DFT results

We ran r2SCAN+D3(BJ) on an isolated sheet of MnS2O6F2 (P-3, #147) (3-layer) and found that its electron affinity is 2.33 eV.

When an isolated sheet of Nb3TeCl7 (P-3m1, #164) (2-layer) is calculated with vdW-DF2, the electron affinity is 4.81 eV.

We ran r2SCAN on the K2CaSn2S4 (010) surface (C2/m, #12) (4.0 Å slab) and found that its electron affinity is 3.02 eV.

We ran HSE12s on the MgAuBiTe3 (110) surface (P21/m, #11) (7.8 Å slab) and found that its electron affinity is 3.87 eV.

We ran HSE06 on the GaAl2N2P (11-20) surface (P3m1, #156) (10.0 Å slab) and found that its electron affinity is 3.81 eV.

When the ordered Cs0.5Na0.5CdSb (11-20) surface (P-3m1, #164) (9.7 Å slab) is calculated with HSE06 (remark: doubtful: this k-mesh is coarse for a metal), the electron affinity is 2.62 eV.

When the CaSbO4 (110) surface (P-1, #2) (11.4 Å slab) is calculated with HSEsol, the electron affinity is 3.17 eV.

We ran r2SCAN on the CsTiSeS2 (100) surface (P-1, #2) (10.8 Å slab) and found that its electron affinity is 3.95 eV.